Crystal; System; Method; Remark; Electronic adsorption energy ΔE_ads, exothermic negative [eV]
trisilylamine adsorbed on amorphous SiO2 with 4.1 Si-CH3 per nm²; associative (non-dissociative) adsorption at 0.69 nm⁻²; HSE06-D3//r2SCAN+rVV10; "not checked against measurements; one small patch, and a learned potential made the glass"; -0.76